Computed values

Calculations on C-doped t-Hf<sub>0.5</sub>Zr<sub>0.5</sub>O<sub>2</sub> (P42/nmc, 3.12% C on cation sites) (fully relaxed, single Zr<sub>16</sub>Hf<sub>15</sub>CO<sub>64</sub> SQS) with r2SCAN+rVV10 (remark: the tetragonal cell is distorted, and is tetragonal only on average) yield a mean Bader charge of C of 2.36 e, a mean Bader charge of Hf of 2.74 e, a mean Bader charge of Zr of 2.69 e and a mean Bader charge of O of -1.35 e. With r2SCAN meta-GGA, we obtain for Cl substitutional for Si at the C11b WSi<sub>2</sub> (211) twin boundary (optimal segregation site, A = 0.85 nm² per solute atom) a shortest Cl-W distance from the solute of 2.38 Å, a shortest Cl-Si distance from the solute of 2.64 Å, a Bader charge of the Cl solute of -0.70 e and a Voronoi volume of the Cl solute of 15.9 Å³. Calculations on a C atom (bonded to 2 H, C and Al; one of 3 alike) of intact adsorbed AlEt3 on non-crystalline SiO<sub>2</sub> carrying 4.1 OH per nm² of surface (areal coverage of 0.69 per square nanometer) with r2SCAN ΔSCF on r2SCAN+rVV10 geometries (remark: not checked against measurements; one small patch, and a learned potential made the glass; the surface is metastable, as it has a lower form; at best metastable, as a reacted form is lower) yield a core-level C 1s binding-energy shift (relative to C bonded to 2 H, C and Al in gaseous AlEt3) of -0.97 eV, an initial-state part of the C 1s shift (relative to C bonded to 2 H, C and Al in gaseous AlEt3) of -0.23 eV and a final-state (screening) part of the C 1s shift (relative to C bonded to 2 H, C and Al in gaseous AlEt3) of -0.74 eV. With HSE06 ΔSCF on r2SCAN geometries, we obtain for the Mg–N complex (Mg<sub>Hf</sub>–N<sub>O</sub>) in hafnium zirconate [Pc] (polar orthorhombic phase, Hf and Zr in alternate (001) planes, charge +3, on the O site with 2 Hf at 2.04 to 2.13 Å and 1 Zr at 2.17 Å, atom: O with 1 N at 1.27 Å, 1 Mg at 2.16 Å and 1 Zr at 2.43 Å, 1.3 Å from the defect) (remark: such values missed their lab check) a core-level O 1s binding-energy shift (relative to the same site in the perfect crystal) of 4.75 eV and a core-level O 1s binding-energy shift (relative to the mean over O's sites in the perfect crystal) of 4.51 eV. Calculations on an isolated slab with 8 metal-atom layers built from bulk ferroelectric Pca21 HfO<sub>2</sub> in the (111) orientation (polarization along c, per 45 Å² cell: 4 H<sub>2</sub>O on each side, 1 H⁺ removed from the positive side and added to the negative side) with r2SCAN+rVV10 (remark: not checked against measurements) yield a mean cation Bader charge in cation layer 1 (counted from the polarization's positive face) of 2.66 e, a mean cation Bader charge in cation layer 2 (counted from the polarization's positive face) of 2.66 e, a mean cation Bader charge in cation layer 3 (counted from the polarization's positive face) of 2.66 e, a mean cation Bader charge in cation layer 4 (counted from the polarization's positive face) of 2.66 e, a mean cation Bader charge in cation layer 5 (counted from the polarization's positive face) of 2.66 e and a mean cation Bader charge in cation layer 6 (counted from the polarization's positive face) of 2.66 e. With r2SCAN ΔSCF, we obtain for a Sn-vacancy complex (Sn<sub>C</sub>–V<sub>C</sub>) in carbon [Fd-3m] (charge -2, atom: C with 3 C at 1.51 Å and 1 Sn at 2.09 Å, 2.1 Å from the defect) (remark: such values missed their lab check) a core-level C 1s binding-energy shift (relative to the perfect crystal) of -3.76 eV, an initial-state part of the C 1s shift (relative to the perfect crystal) of -3.61 eV and a final-state (screening) part of the C 1s shift (relative to the perfect crystal) of -0.15 eV. Calculations on a freestanding 0.64 nm thick membrane with (001) surface orientation, made of titanium disilicide [Fddd] (a < b < c, 3 atomic layers thick, ordered Cl adlayer on the top surface at 5.1 atoms/nm²) with RPBE on rescaled r2SCAN geometries (remark: this method missed its lab check on elements' work functions) yield a work function (mean of the top and bottom faces) of 4.67 eV. Calculations on Tl<sub>2</sub>Mg<sub>5</sub> [Ibam] (r²SCAN geometry, c < a < b setting) with HSE06 hybrid DFT yield a ballistic conductance per area (across the (001) plane) of 0.438 ×10¹⁵ S/m², a ballistic conductance per area (across the (100) plane) of 0.427 ×10¹⁵ S/m², a ballistic conductance per area (across the (010) plane) of 0.478 ×10¹⁵ S/m², a ballistic conductance per area (across the (110) plane) of 0.452 ×10¹⁵ S/m², a ballistic conductance per area (across the (101) plane) of 0.451 ×10¹⁵ S/m² and a ballistic conductance per area (across the (011) plane) of 0.444 ×10¹⁵ S/m². With r2SCAN on r2SCAN+rVV10 geometries, we obtain for the reaction Si-OH + H2O → Si-OH + H2O of one molecule with one Si-OH bond in amorphous Si<sub>36</sub>O<sub>75</sub>H<sub>6</sub> cell representing SiO<sub>2</sub> with one OH per six silicon atoms (for one reaction site picked to give a low-energy transition state, where O joining 1 H and 1 Si at 114° is displaced from Si bonded to 4 O, breaking a 1.62 Å bond) (remark: the same calculation in r2SCAN+rVV10 missed its lab check on reaction energies; the glass is a bond-switching model; an exchange, so it measures only a rearrangement of the glass) a reaction energy (from the free gas and the empty glass, with the by-product removed to the gas, negative if favourable) of -0.06 eV. Calculations on a Zn atom (neighbours O at 1.84, 1.89 and 1.96 Å; nearest metal Ga at 3.03 Å) in In-Ga-Zn oxide (amorphous, 2:1:1 metal atomic ratio) (defect-free, melt-quenched sample 6) with LAK ΔSCF on r2SCAN geometries (remark: not checked against measurements; a learned potential made the glass) yield a core-level Zn 2p binding-energy shift (relative to its element's mean in the defect-free film) of 0.45 eV. Calculations on the elementary step CHC* + O* → C2* + OH* on Mo(110) with harmonic transition-state theory on rev-vdW-DF2 (remark: this method missed its lab check on barriers) yield a log10 of the forward rate constant in s⁻¹ (200 °C, per site at unit coverages) of -3.7, a log10 of the forward rate constant in s⁻¹ (300 °C, per site at unit coverages) of -0.8, a log10 of the forward rate constant in s⁻¹ (400 °C, per site at unit coverages) of 1.3 and a log10 of the backward rate constant in s⁻¹ (300 °C, per site at unit coverages) of 7.7. With PBE0-D3(BJ)//ωB97X-D3(BJ), we obtain for the gas-phase ion-pair formation e⁻ + AlCpH → AlCp⁺ + H⁻ + e⁻ (remark: not checked against measurements) a thermochemical threshold energy at 0 K of 8.10 eV.